Calculated properties

Formula	Case	Method	Remark	Result
amorphous InGaZnO4 with a low mass density of 5.53 g cm⁻³	Zn atom (bonded to 4 O at 1.87 to 2.13 Å), defect-free quenched configuration #3	HSE06 on r²SCAN geometries	such values missed their lab check; a learned potential made the glass	⁶⁷Zn C_Q 24.6 MHz
a-In-Zn-O (cation ratio In:Zn = 1:3)	Zn atom (bonded to 4 O; 3.47 Å from the defect) at an O vacancy holding one H (charge +1; as H on metal; the missing O was bonded to 1 In and 3 Zn; nearest metals Zn at 1.7 Å, In at 2.1 Å, Zn at 2.2 Å, Zn at 2.5 Å and Zn at 3.1 Å)	HSE06 on r²SCAN geometries	such values missed their lab check; a learned potential made the glass	⁶⁷Zn C_Q -18.6 MHz
amorphous In-Zn oxide (In:Zn = 1:2)	Zn atom (bonded to 4 O; 3.44 Å from the defect) at an O vacancy (charge 0; the missing O was bonded to 2 In and 2 Zn; nearest metals In at 2.0 Å, Zn at 2.0 Å, Zn at 2.1 Å, In at 2.4 Å and Zn at 3.4 Å)	HSE06 on r²SCAN geometries	such values missed their lab check; a learned potential made the glass; it may ionize in a larger cell	⁶⁷Zn C_Q 17.3 MHz
a-Ga-Zn-O (cation ratio Ga:Zn = 1:5)	Zn atom (bonded to 4 O at 1.90 to 2.02 Å), defect-free quenched configuration #1	r²SCAN	such values missed their lab check; a learned potential made the glass	⁶⁷Zn C_Q 17.7 MHz; η (EFG) 0.60